{"formula": "cation-deficient wurtzite GaN with 4.17% of cation sites vacant to compensate Zr on 12.5% of cation sites", "case": "stress-free, one quasi-random Ga40Zr6N48 cell, lowest unconstrained path found for polarization reversal in 48 formula units", "xc": "HSE06 on r²SCAN+rVV10 geometries", "remark": "not checked against measurements", "switching barrier [meV per formula unit]": 80.3}
{"formula": "wurtzite-type AlN with boron substituted on 8.33% of the cation sites", "case": "(0001) film at -2% biaxial strain, one quasi-random Al44B4N48 cell, lowest unconstrained path found for polarization reversal in 48 formula units", "xc": "PBEsol", "remark": "not checked against measurements", "switching barrier [meV per formula unit]": 91.2}
{"formula": "Mg,O-codoped wurtzite AlN with 4.17% of the cation sites occupied by Mg and 4.17% of the anion sites by O", "case": "stress-free, one quasi-random Al46Mg2N46O2 cell, uniform polarization reversal through the layered hexagonal structure", "xc": "r²SCAN+rVV10", "remark": "not checked against measurements", "switching barrier [meV per formula unit]": 200.7, "energy of the reversed state relative to the start, with the dopants left in place [meV per formula unit]": -0.1}
{"formula": "wurtzite-type GaN with scandium substituted on 33.3% of the cation sites", "case": "(0001) film at +3% biaxial strain, one quasi-random Ga32Sc16N48 cell, uniform polarization reversal through the layered hexagonal structure", "xc": "LDA", "remark": "not checked against measurements", "switching barrier [meV per formula unit]": 159.6, "energy of the reversed state relative to the start, with the dopants left in place [meV per formula unit]": 0.8}